hexagonal Mo₄MgGeC₂ (P6̄m2) | LDA | N(E) within ~0.2 eV of EF 0.493 states/eV per atom
ZrTiPd2Cu2In2 (P-4m2) | r2SCAN | crystal density 8.959 g cm⁻³ | mean nearest-neighbour (NN) spacing 2.746 Å